Simulation summary

r²SCAN+SOC predicts that the (10-10) surface of ScPd2Sn (space group P63/mmc) (7.7 Å film) has a WF of 3.88 eV.